Calculated properties

When GaTiSe3 [Pnma, No. 62] is calculated with HSE06, the calculated smallest valence-to-conduction band separation at the same k-point is 1.22 eV. We ran HSE06 on Mg2VO3 [Immm] and found that its calculated smallest valence-to-conduction band separation at the same k-point is 3.34 eV. When Rb2LiLuCl6 [Fm-3m, No. 225] is calculated with HSE06, the calculated smallest valence-to-conduction band separation at the same k-point is 6.74 eV and the calculated fundamental gap including spin–orbit effects is 6.66 eV. We ran HSE06 on Y6O5F8 [C222, No. 21] and found that its calculated smallest valence-to-conduction band separation at the same k-point is 6.70 eV and its calculated fundamental gap including spin–orbit effects is 6.68 eV. When MgCdSeS [P3m1] is calculated with HSE06, the calculated smallest valence-to-conduction band separation at the same k-point is 2.77 eV and the calculated fundamental gap including spin–orbit effects is 2.71 eV. When Rb2LaNpO6 [Fm-3m, No. 225] is calculated with HSE06, the calculated smallest valence-to-conduction band separation at the same k-point is 3.10 eV, the calculated fundamental gap including spin–orbit effects is 2.61 eV and the calculated minimum direct band gap with spin-orbit coupling is 2.65 eV. When CdMnV2O7 [C2] is calculated with HSE06, the calculated smallest valence-to-conduction band separation at the same k-point is 2.98 eV. When Cs2ZnOs(CN)6 [Fm-3m, No. 225] is calculated with HSE06, the calculated smallest valence-to-conduction band separation at the same k-point is 5.73 eV, the calculated fundamental gap including spin–orbit effects is 5.23 eV and the calculated minimum direct band gap with spin-orbit coupling is 5.51 eV. When C10H10N4PtS4 [P-1, No. 2] is calculated with r2SCAN+rVV10, the calculated smallest valence-to-conduction band separation at the same k-point is 0.45 eV and the calculated fundamental gap including spin–orbit effects is 0.36 eV. When C18H12Br2O2 [P21] is calculated with HSE06, the calculated smallest valence-to-conduction band separation at the same k-point is 2.85 eV and the calculated fundamental gap including spin–orbit effects is 2.56 eV. We ran r2SCAN on Pb2PdF6 [Cmce, No. 64] and found that its calculated smallest valence-to-conduction band separation at the same k-point is 1.78 eV and its calculated fundamental gap including spin–orbit effects is 1.68 eV. We ran HSE06 on RbIrPbH6 [P3m1] and found that its calculated smallest valence-to-conduction band separation at the same k-point is 3.14 eV, its calculated fundamental gap including spin–orbit effects is 2.65 eV and its calculated minimum direct band gap with spin-orbit coupling is 2.94 eV. When LaBiCu2O2Te2 [P4mm, No. 99] is calculated with r2SCAN, the calculated smallest valence-to-conduction band separation at the same k-point is 0.31 eV and the calculated fundamental gap including spin–orbit effects is 0.00 eV. When Cs3Ce3ThTe8 [R-3m, No. 166] is calculated with r2SCAN+rVV10, the calculated smallest valence-to-conduction band separation at the same k-point is 0.97 eV and the calculated fundamental gap including spin–orbit effects is 0.90 eV. When ScBr4 [C2/m, No. 12] is calculated with r2SCAN+rVV10, the calculated smallest valence-to-conduction band separation at the same k-point is 2.07 eV. We ran HSE06 on Sr6BiSb2P [P21/c] and found that its calculated smallest valence-to-conduction band separation at the same k-point is 1.20 eV, its calculated fundamental gap including spin–orbit effects is 0.97 eV and its calculated minimum direct band gap with spin-orbit coupling is 1.02 eV. We ran HSE06 on Yb2SnNbO6 [C2/m] and found that its calculated smallest valence-to-conduction band separation at the same k-point is 0.14 eV. We ran r2SCAN on Na2W4O13 [P-1, No. 2] and found that its calculated smallest valence-to-conduction band separation at the same k-point is 2.95 eV and its calculated fundamental gap including spin–orbit effects is 2.30 eV. Experiment gives it a band gap of 3.1 eV. We ran HSE06 on MgNi2O4 [P-1, No. 2] and found that its calculated smallest valence-to-conduction band separation at the same k-point is 2.09 eV. When PbNiCr2O8 [P-3m1, No. 164] is calculated with HSE06, the calculated smallest valence-to-conduction band separation at the same k-point is 3.64 eV and the calculated fundamental gap including spin–orbit effects is 3.37 eV. We ran HSE06 on LiRuO4 [Cmcm] and found that its calculated smallest valence-to-conduction band separation at the same k-point is 1.28 eV. When C13H17ClN2O3S [P-1] is calculated with HSE06, the calculated smallest valence-to-conduction band separation at the same k-point is 3.15 eV and the calculated fundamental gap including spin–orbit effects is 3.11 eV. When BaAl2TiO6 [C2/c] is calculated with HSE06, the calculated smallest valence-to-conduction band separation at the same k-point is 5.83 eV and the calculated fundamental gap including spin–orbit effects is 5.83 eV. When K3Sr3OsO8 [R-3m, No. 166] is calculated with HSE06, the calculated smallest valence-to-conduction band separation at the same k-point is 1.32 eV.